According to r2SCAN, substitutional W on Al sites at the RuAl(110)/O-terminated α-quartz SiO2(0001) coincidence interface (one solute atom per 1.26 nm², matched at 10:6 surface cells, rotated by 0°, SiO2 strained by 1.1% and -1%) (remark: not checked against measurements; an idealized interface, with no sites tried inside the SiO2; the partner has distorted; may not be fully relaxed; the host has moments that may be an artifact; the interface was relaxed in a higher electronic state) has a segregation energy from a substitutional site in bulk RuAl (negative if bound) (most stable site) of 0.70 eV.

According to PBEsol, Mn substituting for Al at the RuAl(110)/Si-terminated 3C-SiC(111) coincidence interface (one solute atom per 1.64 nm², matched at 13:20 surface cells, rotated by 16.1°, SiC strained by 0.8% and -1.3%) (remark: not checked against measurements; an idealized interface, with no sites tried inside the SiC) has a segregation energy from a substitutional site in bulk RuAl (negative if bound) (most stable site) of -0.01 eV.